Computed values

La7In3N2 in Cmmm was studied in r²SCAN, where its bandwidth of hyperbolic dispersion equals 0.00 eV and its mean imaginary part of the interband dielectric function from 800 to 2500 nm equals 30.

ErNi10Si2 in P4/nmm was studied in r²SCAN, where its bandwidth of hyperbolic dispersion equals 0.00 eV and its mean imaginary part of the interband dielectric function from 800 to 2500 nm equals 49.

Ag₃Cu₂Y₃ in P6̄2m, no. 189 was studied in r²SCAN, where its bandwidth of hyperbolic dispersion equals 0.00 eV and its mean imaginary part of the interband dielectric function from 800 to 2500 nm equals 44.

ZrCaAs in P4/nmm, no. 129 was studied in r²SCAN, where its bandwidth of hyperbolic dispersion equals 0.32 eV and its mean imaginary part of the interband dielectric function from 800 to 2500 nm equals 9.2.

Zn₈Ir₄Ca in I4/mmm, no. 139 was studied in r²SCAN, where its bandwidth of hyperbolic dispersion equals 0.00 eV and its mean imaginary part of the interband dielectric function from 800 to 2500 nm equals 20.

Within r²SCAN, Sr2RhCu2 in Immm is found to have a bandwidth of hyperbolic dispersion of 0.00 eV and a mean imaginary part of the interband dielectric function from 800 to 2500 nm of 22.

Zn₅Ba₃ in P6₃/mmc, no. 194 was studied in r²SCAN, where its bandwidth of hyperbolic dispersion equals 0.00 eV and its mean imaginary part of the interband dielectric function from 800 to 2500 nm equals 33.

Zn₂Hf₈C₃N₃ in P3̄m1, no. 164 was studied in r²SCAN, where its bandwidth of hyperbolic dispersion equals 0.00 eV and its mean imaginary part of the interband dielectric function from 800 to 2500 nm equals 35.

Within r²SCAN, AlGa₁₂Mg₃ in P4/mmm, no. 123 is found to have a bandwidth of hyperbolic dispersion of 0.00 eV and a mean imaginary part of the interband dielectric function from 800 to 2500 nm of 107.

Within r²SCAN, BaAg2Au2 in I4/mmm is found to have a bandwidth of hyperbolic dispersion of 0.00 eV and a mean imaginary part of the interband dielectric function from 800 to 2500 nm of 34.

Within r2SCAN+rVV10, In4As3Se in I-42m is found to have a bandwidth of hyperbolic dispersion of 0.00 eV and a mean imaginary part of the interband dielectric function from 800 to 2500 nm of 1.1.

Within r²SCAN, Nb2VFe3 in P63/mmc is found to have a bandwidth of hyperbolic dispersion of 0.00 eV and a mean imaginary part of the interband dielectric function from 800 to 2500 nm of 66.

Ca4Rh in Cmce was studied in r2SCAN+rVV10, where its bandwidth of hyperbolic dispersion equals 0.00 eV and its mean imaginary part of the interband dielectric function from 800 to 2500 nm equals 31.

Pt₃PdCa₂ in R3̄m, no. 166 was studied in r²SCAN, where its bandwidth of hyperbolic dispersion equals 0.00 eV and its mean imaginary part of the interband dielectric function from 800 to 2500 nm equals 33.

Ga₅Rh₉Sr₄ in R3̄m, no. 166 was studied in r²SCAN, where its bandwidth of hyperbolic dispersion equals 0.00 eV and its mean imaginary part of the interband dielectric function from 800 to 2500 nm equals 43.

Ru₃Nb₁₃ in Amm2, no. 38 was studied in r²SCAN, where its bandwidth of hyperbolic dispersion equals 0.00 eV and its mean imaginary part of the interband dielectric function from 800 to 2500 nm equals 58.

Within r²SCAN, ordered Mg₀.₅Zn₁.₅Cu in P6₃/mmc, no. 194 is found to have a bandwidth of hyperbolic dispersion of 0.00 eV and a mean imaginary part of the interband dielectric function from 800 to 2500 nm of 38.

Within r²SCAN, AlPdMg in Pnma, no. 62 is found to have a bandwidth of hyperbolic dispersion of 0.00 eV and a mean imaginary part of the interband dielectric function from 800 to 2500 nm of 45.

PdRbTe in C2/m, no. 12 was studied in r2SCAN+rVV10, where its bandwidth of hyperbolic dispersion equals 1.66 eV and its mean imaginary part of the interband dielectric function from 800 to 2500 nm equals 2.4.

Within r²SCAN, IrRuO₄ in I4₁md, no. 109 is found to have a bandwidth of hyperbolic dispersion of 0.00 eV and a mean imaginary part of the interband dielectric function from 800 to 2500 nm of 23.

Within r²SCAN, Sn₂Au₄CaBa in R3̄m, no. 166 is found to have a bandwidth of hyperbolic dispersion of 0.00 eV and a mean imaginary part of the interband dielectric function from 800 to 2500 nm of 55.

VHfB₄ in P6/mmm, no. 191 was studied in r²SCAN, where its bandwidth of hyperbolic dispersion equals 0.00 eV and its mean imaginary part of the interband dielectric function from 800 to 2500 nm equals 27.

Within r²SCAN, Sn₄Ni₃ in C2/m, no. 12 is found to have a bandwidth of hyperbolic dispersion of 0.00 eV and a mean imaginary part of the interband dielectric function from 800 to 2500 nm of 37.

Within r²SCAN, Ca2Rh4ZnAs3 in P-4m2 is found to have a bandwidth of hyperbolic dispersion of 0.00 eV and a mean imaginary part of the interband dielectric function from 800 to 2500 nm of 33.